DFT results

DFT (r2SCAN) run on a-GaZnO (Ga:Zn = 5:1), O atom (bonded to 3 Ga; 3.93 Å from the defect) at an O vacancy (charge 0; the missing O was bonded to 3 Ga; nearest metals Ga at 1.5 Å, Ga at 1.6 Å, Ga at 2.1 Å, Ga at 3.6 Å and Ga at 3.7 Å) (remark: not checked against measurements; a learned potential made the glass; with the core hole its sign may differ) finished: O 1s binding energy shift in the initial-state approximation, relative to the O mean in the pristine film = -0.21 eV, initial-state O 1s core-level binding energy shift relative to the same atom in the defect-free structure = 0.06 eV
DFT (r2SCAN) run on a-GaZnO (Ga:Zn = 2:1), O atom (bonded to 2 Ga and 1 Zn; 3.78 Å from the defect) at interstitial H (charge +1; as a hydroxyl; nearest metals Zn at 2.3 Å, Ga at 2.4 Å, Zn at 2.5 Å, Ga at 2.7 Å and Ga at 3.2 Å) (remark: not checked against measurements; a learned potential made the glass; includes a lasting rearrangement of the glass; without the cell's charged background, about 0.2 eV higher per unit of positive charge; with the core hole its sign may differ) finished: O 1s binding energy shift in the initial-state approximation, relative to the O mean in the pristine film = -0.05 eV, initial-state O 1s core-level binding energy shift relative to the same atom in the defect-free structure = -0.07 eV
DFT (r2SCAN) run on a-InGaO (In:Ga = 1:1), O atom (bonded to 2 In and 1 Ga; 2.79 Å from the defect) at interstitial H (charge -1; as H on metal; nearest metals In at 1.7 Å, Ga at 2.7 Å, In at 2.8 Å, Ga at 2.8 Å and Ga at 3.4 Å) (remark: not checked against measurements; a learned potential made the glass; usually not the lowest form at this charge; without the cell's charged background, about 0.2 eV higher per unit of positive charge; with the core hole its sign may differ) finished: O 1s binding energy shift in the initial-state approximation, relative to the O mean in the pristine film = -0.25 eV, initial-state O 1s core-level binding energy shift relative to the same atom in the defect-free structure = -0.01 eV
DFT (r2SCAN) run on amorphous In-Ga oxide (In:Ga = 2:1), O atom (bonded to 3 In and 1 Ga; 2.64 Å from the defect) at an O vacancy holding two H (charge +2; as one H on metal and a hydroxyl; the missing O was bonded to 1 In and 2 Ga; nearest metals Ga at 2.0 Å, Ga at 2.1 Å, In at 2.4 Å, In at 3.0 Å and Ga at 3.7 Å) (remark: not checked against measurements; a learned potential made the glass; without the cell's charged background, about 0.2 eV higher per unit of positive charge; with the core hole its sign may differ) finished: O 1s binding energy shift in the initial-state approximation, relative to the O mean in the pristine film = 0.57 eV, initial-state O 1s core-level binding energy shift relative to the same atom in the defect-free structure = 0.18 eV
DFT (r2SCAN) run on a-InZnO (In:Zn = 1:3), O atom (bonded to 2 In and 2 Zn; 2.38 Å from the defect) at interstitial H (charge -1; as H on metal; nearest metals Zn at 1.7 Å, Zn at 1.8 Å, Zn at 2.4 Å, Zn at 3.0 Å and Zn at 3.3 Å) (remark: not checked against measurements; a learned potential made the glass; it may ionize in a larger cell; usually not the lowest form at this charge; without the cell's charged background, about 0.2 eV higher per unit of positive charge; with the core hole its sign may differ) finished: O 1s binding energy shift in the initial-state approximation, relative to the O mean in the pristine film = -0.25 eV, initial-state O 1s core-level binding energy shift relative to the same atom in the defect-free structure = -0.21 eV
DFT (r2SCAN) run on amorphous In-Ga-Zn-O (In:Ga:Zn = 2:1:2), O atom (bonded to 2 Ga and 1 Zn; 3.50 Å from the defect) at interstitial H (charge -1; as a hydroxyl; nearest metals Ga at 2.3 Å, Ga at 2.5 Å, Ga at 2.6 Å, Zn at 2.6 Å and In at 2.6 Å) (remark: not checked against measurements; a learned potential made the glass; metals trap two of the electrons, and in HSE06 such forms are almost never as stable as charge +1; includes a lasting rearrangement of the glass; without the cell's charged background, about 0.2 eV higher per unit of positive charge; with the core hole its sign may differ) finished: O 1s binding energy shift in the initial-state approximation, relative to the O mean in the pristine film = -0.19 eV, initial-state O 1s core-level binding energy shift relative to the same atom in the defect-free structure = -0.18 eV
DFT (r2SCAN) run on amorphous In-Ga-Zn-O (In:Ga:Zn = 5:1:6), O atom (bonded to 4 Zn; 3.39 Å from the defect) at an O vacancy holding one H (charge -1; as H on metal; the missing O was bonded to 1 In, 1 Ga and 2 Zn; nearest metals Ga at 1.5 Å, Zn at 1.9 Å, In at 2.0 Å, Zn at 2.7 Å and Zn at 2.8 Å) (remark: not checked against measurements; a learned potential made the glass; it may ionize in a larger cell; metals trap two of the electrons, and in HSE06 such forms are almost never as stable as charge +1; without the cell's charged background, about 0.2 eV higher per unit of positive charge; with the core hole its sign may differ) finished: O 1s binding energy shift in the initial-state approximation, relative to the O mean in the pristine film = -0.28 eV, initial-state O 1s core-level binding energy shift relative to the same atom in the defect-free structure = 0.06 eV
DFT (r2SCAN) run on am-Ga₂O₃, O atom (bonded to 3 Ga; 2.07 Å from the defect) at an O vacancy (charge +2; the missing O was bonded to 3 Ga; nearest metals Ga at 1.7 Å, Ga at 2.0 Å, Ga at 2.8 Å, Ga at 3.3 Å and Ga at 3.3 Å) (remark: not checked against measurements; a learned potential made the glass; includes a lasting rearrangement of the glass; without the cell's charged background, about 0.2 eV higher per unit of positive charge; with the core hole its sign may differ) finished: O 1s binding energy shift in the initial-state approximation, relative to the O mean in the pristine film = 0.18 eV, initial-state O 1s core-level binding energy shift relative to the same atom in the defect-free structure = 0.38 eV